DFT results

Compound & Symmetry & System & Functional & Remark & Result \\
\hline
gaseous CH3Br⁺ & - & doublet, cation of: bromomethane & ωB97X-D3(BJ) & - & E_ZPE 0.946 eV; lowest normal-mode frequency (harmonic) 540 cm-1; highest harmonic frequency ω_max 3157 cm-1 \\
pristine ruthenium (0001) substrate & - & C atom (bonded to H, 2 C and Zr; one of 5 alike) of intact adsorbed ZrCp(NMe2)3, coverage 0.99 per nm² & PBEsol ΔSCF on r²SCAN+rVV10 geometries & not checked against measurements; the hole is probably overscreened in this small cell; a charge-transfer final state, so the main line may lie higher & core-level C 1s binding-energy shift (relative to C bonded to H, 2 C and Zr in gaseous ZrCp(NMe2)3, after adding the adsorbate-free surface's work function) 0.42 eV \\
gas-phase abstraction Ru(Me-amd)2(CO)2 + H → Ru(CH3NC(CH3)NCH2)(Me-amd)(CO)2 + H2 & - & Me-amd: N,N'-dimethylacetamidinate & transition-state theory with Eckart tunneling on r²SCAN-D4//ωB97X-D3(BJ) & not checked against measurements & log10 of the high-pressure-limit rate constant (cm³ molecule⁻¹ s⁻¹) at 100 °C -8.8; log10 of the high-pressure-limit rate constant (cm³ molecule⁻¹ s⁻¹) at 200 °C -9.0; log10 of the high-pressure-limit rate constant (cm³ molecule⁻¹ s⁻¹) at 300 °C -9.3; log10 of the high-pressure-limit rate constant (cm³ molecule⁻¹ s⁻¹) at 400 °C -9.4 \\
vapor-phase BH₃ addition to WOCl₄ producing WH(BH₂O)Cl₄ & - & - & transition-state theory with Eckart tunneling on CCSD(T)//ωB97X-D3(BJ) & not checked against measurements; may be far slower at low pressure; its basis overbinds saddles with such heavy atoms, so the barrier is probably too low & log10 of the high-pressure-limit rate constant (cm³ molecule⁻¹ s⁻¹) at 100 °C -14.5; log10 of the high-pressure-limit rate constant (cm³ molecule⁻¹ s⁻¹) at 200 °C -14.1; log10 of the high-pressure-limit rate constant (cm³ molecule⁻¹ s⁻¹) at 300 °C -13.8; log10 of the high-pressure-limit rate constant (cm³ molecule⁻¹ s⁻¹) at 400 °C -13.6 \\
gas-phase dissociative ionization e⁻ + GeHEt → GeH + C2H5⁺ + 2 e⁻ & - & - & ωB97M-V//ωB97X-D3(BJ) & not checked against measurements & thermochemical threshold at 0 K 10.51 eV \\
OH-terminated amorphous TiO₂ (4.1 OH nm⁻²) & - & reaction Mo(cht)(CO)3 → Mo(cht)(CO)2* + CO (Mo(cht)(CO)3 = tricarbonyl(cycloheptatriene)molybdenum), 1.46 nm² cell, gas at 10 Pa & transition-state theory on optB88-vdW//r²SCAN+rVV10 & r2SCAN+rVV10 missed its lab check on sticking probabilities; one patch of a glass that a learned potential made; with estimated vibrations & Arrhenius activation energy of the reaction from the adsorbed state at 250 °C 1.64 eV; common logarithm of the forward reaction rate coefficient (per second, from the adsorbed state) at 250 °C -3.1; log10 of the rate constant of the reverse reaction in s⁻¹ at 250 °C 8.5; log10 of the reaction probability at 250 °C -11.0 \\
Ge(100)-(2×1):Cl with one Cl on each dimer atom & - & etch step (*Ge)2GeCl2 + HCl(g) → (*Ge)GeCl3 + *GeH (HCl breaking the Ge-Ge back bond; once the site has reacted with 1 HCl), 1.28 nm² cell & r²SCAN+rVV10 & includes the strain of a crowded layer & length of the newly formed Ge-Cl bond in the product 2.16 Å; length of the newly formed Ge-H bond in the product 1.53 Å \\
α-cristobalite SiO2(101) with 4.9 single silanols per nm² & - & etch step (*O)2SiCl2 + HF(g) → (*O)SiCl2F + *OH (HF breaking the Si-O back bond; once the site has reacted with 1 HCl), 1.63 nm² cell & HSE06-D3(BJ)//r²SCAN+rVV10 & r2SCAN+rVV10 missed its lab check on barriers & activation energy from the adsorbed state 1.72 eV; barrier height relative to the separated reactants 1.13 eV; reverse activation barrier 1.06 eV \\
the gas-phase dissociation TaCl3(NEtMe) → TaCl3 + NEtMe & - & - & r²SCAN-D4//ωB97X-D3(BJ) & not checked against measurements; a ground state's spin is unsure & D_0 3.71 eV \\
InGaZnO₄ in the amorphous state & - & In atom (bonded to 6 O at 2.12 to 2.21 Å), defect-free, quenched sample 8 & LAK on r²SCAN geometries & such values missed their lab check, which had only other elements; a learned potential made the glass & quadrupole coupling constant C_Q of ¹¹⁵In 124 MHz \\
amorphous 4:1:1 indium-gallium-zinc oxide & - & O atom (bonded to 1 In and 2 Ga at 1.88 to 2.13 Å), defect-free, quenched sample 2 & LAK on r²SCAN geometries & such values missed their lab check; a learned potential made the glass & nuclear quadrupole coupling constant C_Q of ¹⁷O 5.43 MHz \\
wurtzite Al₀.₇₅Sc₀.₂₅N doped with 8.33% Ga on the cation sites & - & (0001) film at -2% biaxial strain, one quasi-random Al32Sc12Ga4N48 cell, lowest unconstrained path found for polarization reversal in 48 formula units & r²SCAN+rVV10 & not checked against measurements & polarisation switching barrier 87.0 meV per formula unit \\
reaction Co(tmeda)Cl2* → CoCl2* + tmeda* on Co/Si-terminated CoSi(100) & - & tmeda: tetramethylethylenediamine & harmonic transition-state theory on r²SCAN+rVV10//rev-vdW-DF2 & the same calculation in rev-vdW-DF2 missed its lab check on barriers; the energy of spin polarization is rev-vdW-DF2's; no saddle, and the path may rise further; the slab's lower magnetic state isn't used & log10 of the forward rate coefficient in s⁻¹ at 200 °C 11.8; log10 of the forward rate coefficient in s⁻¹ at 300 °C 12.0; log10 of the forward rate coefficient in s⁻¹ at 400 °C 12.2; log10 of the reverse rate coefficient in s⁻¹ per surface site at 300 °C, for unit coverages of the reacting species 10.2; log10 of the reactive sticking coefficient at 300 °C 0.0 \\
amorphous Ga-Zn-O with Ga:Zn = 1:1 & - & Ga atom (neighbours O at 1.84, 1.84, 1.85 and 1.91 Å; nearest metal Ga at 3.12 Å; 4.7 Å from the defect) at an O vacancy (charge +1; the missing O was bonded to 2 Ga and 1 Zn; nearest metals Ga at 1.6 Å, Zn at 2.6 Å, Ga at 2.7 Å, Ga at 3.1 Å and Zn at 3.2 Å) & DFT-r2SCAN & not checked against measurements; a learned potential made the glass; this method's Ga and In couplings were 30 to 70% too small in two measured radicals; the isotropic part lacks core polarization; this form is never the stable one in HSE06 & A_iso(⁶⁹Ga) 29.7 MHz; ⁶⁹Ga hyperfine tensor principal component with the smallest absolute value 28.1 MHz; principal ⁶⁹Ga hyperfine coupling constant of intermediate magnitude 28.8 MHz; ⁶⁹Ga hyperfine principal value (largest in magnitude) 32.2 MHz \\
Hf₀.₅Zr₀.₅O₂ with the monoclinic P21/c structure and 6.25% cationic substitution by Ti & - & clamped to the polar phase's (001) plane at -2% biaxial strain, in its own lowest orientation, one quasi-random Hf15Zr15Ti2O64 cell & DFT (LDA) & not checked against measurements & computed bandgap energy (counting any defect levels) 3.13 eV \\
H-terminated Si(100)-(2×1) (one H per dimer atom) & - & band of the Si-H stretch of SiH bonded to three Si (2 modes per cell) at the reacting site after the step Si-H* + Hf(NEtMe)4 → Si-Hf(NEtMe)3* + HNEtMe, 1.2 nm² cell & DFT-PBEsol & the product may have lower forms & ⟨d⟩ of the stretching bonds 1.510 Å \\
gas-phase dissociative ionization e⁻ + Nb(OEt)4 → Nb(OEt)3 + OEt⁺ (rearranged) + 2 e⁻ & - & - & PBE0-D3(BJ)//ωB97X-D3(BJ) & not checked against measurements & thermochemical threshold at 0 K 10.25 eV \\
cubic Al₂Y & Fd3̄m & Al randomly substituted for Y, 5.9 per 100 lattice sites, or 18% of the Y sites, atoms at rest, averaged over directions & r²SCAN + Kubo-Greenwood on PBEsol geometries & not checked against measurements & ρ_0 88.7 micro-ohm cm; specific residual resistivity of the defects ρ_0/c 15 μΩ cm per % of sites \\
electron-impact ion-pair formation from gas-phase CF₃CH₂CH₃ giving CH₃CHCF₃⁺ and H⁻ & - & parent molecule: 1,1,1-trifluoropropane & B2GP-PLYP-D3(BJ)//ωB97X-D3(BJ) & not checked against measurements & thermochemical threshold at 0 K 12.55 eV \\
aqueous half-reaction [Cu(OH)2(H2O)3] + H⁺ + e⁻ ⇌ [Cu(OH)(H2O)] + 3 H2O & - & - & ωB97M-V/C-PCM//B3LYP-D4 with no outer waters & the same calculation in ωB97M-V/SMD missed its lab check & standard redox potential (vs. SHE) 1.04 V \\
SiH₃SiH₂* + SiH₂* formation from SiH₃SiH₂SiH₂* on the (210) plane of TiSi with a terminating Si layer (unit cell edges b < c < a) & - & - & rev-vdW-DF2 & this method missed its lab check; an adsorbate has partly split & transition-state energy relative to the adsorbed reactant 0.73 eV \\
NiAl & Pm-3m & Hf on Al's site & PBEsol on r²SCAN geometries & not checked against measurements & solution energy of Hf relative to bulk Hf and bulk Al 0.81 eV \\
tetragonal AlTi & P4/mmm & Ti randomly substituted for Al, 2.9 per 100 lattice sites, or 6% of the Al sites & DFT-PBEsol & - & d_min(Al–Al) 2.78 Å; closest Al···Ti contact 2.78 Å; d_min(Ti–Ti) 2.74 Å \\
OH-terminated amorphous HfO₂ (6.7 OH nm⁻²) & - & reaction O-H* + HfCp(NMe2)3 → O-Hf(C5H5)(NMe2)2* + HNMe2 (HfCp(NMe2)3 = (cyclopentadienyl)tris(dimethylamido)hafnium) at a full inhibitor layer of bis(dimethylamino)dimethylsilane (bound by SiMe2(NMe2)2 + H* → SiC4H12N* + C2H7N; 1.7 per nm²), less one molecule per cell,, 1.19 nm² cell & HSE06-D3(BJ)//r²SCAN+rVV10 & not checked against measurements; from a constrained structure, not a true saddle; one patch of a glass that a learned potential made & TS energy relative to separated reactants -1.07 eV; activation barrier from the adsorbed state 0.62 eV; E_TS(inhibited) − E_TS(uninhibited), each at its best site 0.67 eV \\
AbA BaC-stacked antiparallel heterobilayer of SnS₂ on H-MoTe₂ & - & sites lettered from the bottom, anions in capitals, strained to a common lattice & HSE06 on r²SCAN+rVV10 geometries & not checked against measurements & computed bandgap energy 0.50 eV \\
gas-phase dissociative ionization e⁻ + TiCpF2 → TiCpF⁺ + F + 2 e⁻ & - & - & ωB97M-V//ωB97X-D3(BJ) & not checked against measurements & thermochemical threshold at 0 K 12.53 eV \\
C & Fd-3m & perfect screw dislocation, Burgers vector 1/2⟨110⟩, line along ⟨110⟩, lowest core structure found, dipole array with cores 10 Å apart & dielectric-dependent r²SCAN hybrid on r²SCAN geometries & not checked against measurements; a split core, whose energy depends on the cell; the lowest structure's cores lie off even spacing, which raises its energy a little & dislocation energy per unit length, including core and elastic contributions 3.227 eV/Å \\
cyclo[CCHCHCHCHCH] adsorbed on Al-terminated Al3Ti(110) & - & - & rev-vdW-DF2 & - & q_ads (Bader) -0.89 e; ΔΦ upon adsorption (1 adsorbate per 1.4 nm²) -0.40 eV; harmonic ν_max of the adsorbate 3096 cm-1 \\
antipolar Pbca phase of ZrO₂ with 12.5% of the cations replaced by La, another 6.25% by Ce and 3.12% of the O atoms removed for charge compensation & - & stress-free, one quasi-random Zr26La4Ce2O62 cell & HSE06 on r²SCAN+rVV10 geometries & not checked against measurements; the polar phase is strongly distorted; the antipolar phase is strongly distorted & E_HOMO − E_HOMO(polar Pca2_1 phase), anion-aligned -0.07 eV; conduction band edge relative to that of the polar Pca21 phase, with levels aligned at the anions 0.03 eV \\
amorphous 5:1:3 indium-gallium-zinc oxide & - & In atom (bonded to 6 O at 2.08 to 2.40 Å), defect-free, quenched sample 3 & HSE06 on r²SCAN geometries & such values missed their lab check, which had only other elements; a learned potential made the glass & quadrupole coupling constant C_Q of ¹¹⁵In -286 MHz \\
3-layer stack of H-MoTe2 in AbA BcB AbA stacking & - & sites lettered from the bottom, anions in capitals, doped by two symmetric gates, carriers at 300 K, atoms held fixed, steps are vacuum above minus below, each extrapolated to the plane midway between the outermost atoms & rev-vdW-DF2 with spin-orbit coupling & the same calculation in r2SCAN+rVV10 missed its lab check & electrostatic potential step at n_e = 3×10¹³ cm⁻² 0.0 mV \\
pristine iridium (111) substrate & - & C atom (in C14H17Ru; bonded to H, 2 C and Ru; one of 4 alike) of reacted Ru(EtCp)2 (split into C14H17Ru (on Ir) and H (on Ir)), coverage 0.98 per nm² & r²SCAN ΔSCF on r²SCAN+rVV10 geometries & not checked against measurements; other products may be lower & initial-state part of the C 1s shift (relative to C bonded to H, 2 C and Ru in gaseous Ru(EtCp)2, 1.43, 1.43 and 2.18 Å from its heavy neighbours, after adding the adsorbate-free surface's work function) 2.26 eV \\